Calculated properties

Compound & Case & Theory & Remark & Result \\
\hline
breakdown of CH3OH already adsorbed on iridium (100) into CH3* and OH* & - & optB88-vdW//rev-vdW-DF2 & the same calculation in rev-vdW-DF2 missed its lab check & activation barrier from the adsorbed reactant 1.53 eV; energy of the transition state relative to the gas-phase reactant 0.75 eV \\
the reaction Ru(CH2CHCHCH2)(PhEt)* → Ru(cyclo[C(CH2CH2)CHCHCHCHCH])(CH2CHCHCH2)* + H* on Ru(10-15) precovered with 5.9 O per nm² & 1.69 nm² cell, PhEt: ethylbenzene & RPBE//rev-vdW-DF2 & the layer rearranges into a higher form than its reference, and a lower one may exist; the search may have missed a lower arrangement of the layer & activation barrier from the adsorbed reactant 1.09 eV; energy of the transition state relative to the gas-phase reactant 1.04 eV \\
Rh(CH2CHCH2)3* → Rh(CH2CHCH2)2* + CH2CHCH2* on Rh(211) precovered with 7.9 O atoms/nm² & lateral cell area: 1.78 nm² & RPBE//rev-vdW-DF2 & the reactant is unbound in this method, so this means little & activation barrier from the adsorbed reactant 0.26 eV \\
(CH3)3CNH2* dissociation into (CH3)3CNH* + H* on the Mo(110) surface at an acac coverage of 2.3 nm⁻² & 1.75 nm² cell, acac: acetylacetonate & r²SCAN+rVV10//rev-vdW-DF2 & the same calculation in rev-vdW-DF2 missed its lab check on clean surfaces' barriers; the layer has a lower arrangement that the search missed; the barrier may be too high, as the path starts above the reactants' lowest state & activation barrier from the adsorbed reactant 1.07 eV \\
elementary step *SiCl2N(CH3)2 → *SiClN(CH3)2 + *Cl on the Ni/Si-terminated (010) facet of NiSi in the cell setting with b < a < c & - & optB88-vdW//rev-vdW-DF2 & the same calculation in rev-vdW-DF2 missed its lab check; the barrier may be too low, as DFT didn't follow the whole path & activation barrier from the adsorbed reactant 0.27 eV \\
dissociation of adsorbed RuH2(PF3) into adsorbed RuH(PF3) and H on the Al/Ru-terminated RuAl(110) surface & - & RPBE//rev-vdW-DF2 & a ligand is bound by another atom than usual & activation barrier from the adsorbed reactant 0.10 eV \\